Computed values

At the r2SCAN+rVV10 with HSE06 band edges level, the point defect Se_Zn in orthorhombic ZnMgSe2 [Pmc21, No. 26] (under the most favorable growth conditions for the defect) (remark: further charges may be stable) shows a charge-state +2 formation energy (EF at the VB maximum) of 0.63 eV, a charge-state +1 formation energy (EF at the VB maximum) of 0.91 eV, a charge-state 0 formation energy (EF at the VB maximum) of 1.62 eV, a charge-state -1 formation energy (EF at the VB maximum) of 3.48 eV and a charge-state -2 formation energy (EF at the VB maximum) of 5.22 eV.
At the r2SCAN+rVV10 with HSE06 band edges level, the point defect H_i in h-BN [P63/mmc, No. 194] (remark: The perfect crystal gains by a distortion that a defect or a carrier set off in another calculation, so it is probably unstable at 0 K, and these numbers are for the undistorted form) shows an ε(+1/-1) − Ev of 2.81 eV and an Ec − ε(+1/-1) of 2.06 eV.